Calculated properties

PBEsol run on wurtzite ZnO (P63mc), on the lattice of MgO finished: harmonic average of the effective mass of holes over crystal directions = 0.409 m_0; vs lab value: unstrained ZnO (P63mc): hole mass = 0.59 m_e (overall value)
PBE+D3(BJ) run on Mo2Se3Te (P3m1), -0.5% biaxial strain in the (0001) plane finished: harmonic average of the effective mass of holes over crystal directions = 1.252 m_0, E(ε) − E(0) = 0.723 meV atom⁻¹, mean in-plane stress σ∥ (positive = tensile) = -1.028 GPa
PBE run on Cd2ZnTe3 (Cmc21) finished: harmonic average of the effective mass of holes over crystal directions = 0.177 m_0
LDA run on monoclinic Zr2TiGeO8 (Cm, #8), -2.4% biaxial strain parallel to (010) (remark: doubtful) finished: harmonic average of the effective mass of holes over crystal directions = 2.903 m_0
PBEsol run on monoclinic CuP2 (copper diphosphide) (P2_1/c, #14), uniaxially strained by +2.4% along [010] (remark: doubtful) finished: harmonic average of the effective mass of holes over crystal directions = 0.416 m_0
rSCAN run on orthorhombic Li3PS2Se2 (Fmm2, #42), uniaxially strained by -1.5% along [001] finished: harmonic average of the effective mass of holes over crystal directions = 1.345 m_0
PBE run on tetragonal ordered PbHf0.5Ti0.5O3 (P4/mmm, #123) finished: harmonic average of the effective mass of holes over crystal directions = 0.439 m_0
PBE run on ZrTiO4 (P2/c), +1% biaxial strain in the (010) plane (remark: doubtful) finished: harmonic average of the effective mass of holes over crystal directions = 1.801 m_0
PBE run on trigonal LuF3 (lutetium trifluoride) (P-3m1, #164), +1.2% biaxial strain parallel to (0001) (remark: doubtful) finished: harmonic average of the effective mass of holes over crystal directions = 2.401 m_0
GFN1-xTB (tight binding) run on h-BN (P63/mmc), -4.5% biaxial strain in the (0001) plane (remark: doubtful) finished: harmonic average of the effective mass of holes over crystal directions = 1.146 m_0
PBEsol run on rhombohedral KHgAs3O6 (R3, #146) (remark: doubtful) finished: harmonic average of the effective mass of holes over crystal directions = 0.962 m_0
PBE+D3 run on α-Ga4GeO8, biaxially strained by +2% in the (010) plane, cell otherwise fixed finished: harmonic average of the effective mass of holes over crystal directions = 3.037 m_0
PBE+D3(BJ) run on CdInAlS4, 2D form finished: harmonic average of the effective mass of holes over crystal directions = 0.724 m_0
GLLB-SC run on ordered Hf0.75Ti0.25Se2, 2D form, uniaxially strained in-plane by +1%, normal to a shortest lattice vector finished: harmonic average of the effective mass of holes over crystal directions = 0.196 m_0
PBE+D3 run on ordered In0.75Ga0.25Te0.5Se0.5, 2D form finished: harmonic average of the effective mass of holes over crystal directions = 0.241 m_0
r²SCAN+rVV10 run on beta-bismuth(I) iodide, +4.5% biaxial strain parallel to (001) finished: harmonic average of the effective mass of holes over crystal directions = 0.504 m_0
PBEsol run on rhombohedral YSc2InN4 (R-3m, #166), -1% biaxial strain parallel to (10-10) finished: harmonic average of the effective mass of holes over crystal directions = 0.402 m_0, E(ε) − E(0) = 3.362 meV atom⁻¹, mean in-plane stress σ∥ (positive = tensile) = -4.240 GPa
WC run on monoclinic In2GeHfO7 (Cm, #8) (remark: doubtful) finished: harmonic average of the effective mass of holes over crystal directions = 2.246 m_0
PBEsol run on rhombohedral ScIn2GaO6 (R3, #146) (remark: doubtful) finished: harmonic average of the effective mass of holes over crystal directions = 1.624 m_0
PBE run on rhombohedral ScGa3O6 (R-3, #148), using the ScIn3O6 cell parameters finished: harmonic average of the effective mass of holes over crystal directions = 1.058 m_0
PBE+U run on BiCu2InO4 (P2/m) finished: harmonic average of the effective mass of holes over crystal directions = 1.277 m_0
PBEsol run on rhombohedral ordered ZnSe0.875Te0.125 (R3m, #160), uniaxially strained by +1.5% along [0001] (remark: doubtful: the gap is so narrow that the bands may be inverted) finished: harmonic average of the effective mass of holes over crystal directions = 0.254 m_0
r2SCAN run on α-cadmium indium selenide (remark: doubtful) finished: harmonic average of the effective mass of holes over crystal directions = 0.418 m_0
PBEsol run on monoclinic ordered Rb0.5Na0.5BiF4 (P2/m, #10) (remark: doubtful) finished: harmonic average of the effective mass of holes over crystal directions = 2.429 m_0
LDA run on rhombohedral ordered Sn0.2Si0.8C (R3m, #160) finished: harmonic average of the effective mass of holes over crystal directions = 0.617 m_0
vdW-DF2 run on rhombohedral ordered K0.5Na0.5NbO3 (R3, #146) (remark: doubtful) finished: harmonic average of the effective mass of holes over crystal directions = 1.852 m_0
r2SCAN run on chalcopyrite zinc silicon diphosphide (I-42d, #122) finished: harmonic average of the effective mass of holes over crystal directions = 0.281 m_0, Voigt–Reuss–Hill shear modulus = 59.93 GPa, VRH Young's modulus = 148.2 GPa, C11 = 149.4 GPa, C12 = 62.30 GPa; vs lab value: hole mass = 0.4 m_e
r2SCAN run on cubic KSrHfBiO6 (F-43m, #216) (remark: doubtful) finished: harmonic average of the effective mass of holes over crystal directions = 1.342 m_0
PBEsol run on tetragonal ordered Sn0.5Si0.5O2 (I4_1md, #109) finished: harmonic average of the effective mass of holes over crystal directions = 1.375 m_0
PBEsol run on monoclinic InGa3Al2N6 (Pm, #6), uniaxially strained by +1% along [010] (remark: doubtful) finished: harmonic average of the effective mass of holes over crystal directions = 0.515 m_0
PBE run on orthorhombic ordered Hf0.25Ti0.75O2 (C222, #21), uniaxially strained by +1.2% along [010] (remark: doubtful) finished: harmonic average of the effective mass of holes over crystal directions = 2.641 m_0
LDA run on B4N3P (R-3m), +3% shear strain between [1-100] and [11-20] (remark: doubtful) finished: harmonic average of the effective mass of holes over crystal directions = 1.022 m_0